{"formula": "diamond cubic Si", "sg": "Fd-3m", "case": "B on Si's site next to interstitial Cr, charge 0, spin 5/2, about C3v symmetry, nucleus: Si with 4 Si at 2.36 to 2.41 Å and 1 Cr at 2.79 Å, 2.79 Å from the atom with the most spin, mean of 3 alike", "xc": "HSE06", "remark": "the isotropic part lacks core polarization", "smallest-magnitude principal value of the ²⁹Si hyperfine tensor [MHz]": 0.53, "intermediate-magnitude principal value of the ²⁹Si hyperfine tensor [MHz]": 0.98, "largest-magnitude principal value of the ²⁹Si hyperfine tensor [MHz]": -3.18}